First-principles data

Crystal  Symmetry  Case  Functional  Remark  ΔE_sub [eV]
zinc silicate-V  Imma  Ag_Zn defect (site 2 of 3), 1 in 8  AM05  doubtful: it includes the strain energy of another functional's geometry  3.86
Bi2PdSrO6  R3  Pt_Pd defect, 1 in 4  DFT-PBEsol  -  -0.43
ordered Hf0.5Ti0.5Te2  P2/m  Lu_Hf defect, 1 in 4  r2SCAN+rVV10  -  -0.70
Hf2TiGeO8  P2/m  Nb substituting for Hf, 1 in 4  PET-OMat-S (machine-learned potential)  -  3.05
Ga4RhRu2Sc  R-3m  Ge_Ga defect (next to 6 Ga, 3 Rh, 4 Ru and 1 Sc), 1 in 16  DFT-PBEsol  -  0.26
MoO3-II  P21/m  Ru substituting for Mo, 1 in 8  DFT-HSE06  doubtful: it includes the strain energy of another functional's geometry  5.59
Cd3ZnS3Se  Amm2  Hg substituting for Cd (next to 2 S and 2 Se), 1 in 12  DFT-r2SCAN  -  1.14
Zn3Zr3N  Fd-3m  Al_Zn defect (12-fold site), 1 in 12  vdW-DF-cx  doubtful: it includes the strain energy of another functional's geometry  -0.33
zirconium trisulfide  P21/m  C_S defect (site 1 of 3), 1 in 24  PET-OMat-S (machine-learned potential)  doubtful: it includes the strain energy of another functional's geometry  3.91
ordered Ta0.4Nb0.6Ru  P2/m  Hf_Ta defect, 1 in 6  optB88-vdW  doubtful: it includes the strain energy of another functional's geometry  -0.46
Cd2SnO4  Pbam  Si substituting for O (5-fold site), 1 in 16  PBEsol+D3  doubtful: it includes the strain energy of another functional's geometry  6.68
MoTiS2Te2  P-6m2  Sb_Mo defect, 1 in 4  MS-PBEl  doubtful: it includes the strain energy of another functional's geometry  3.12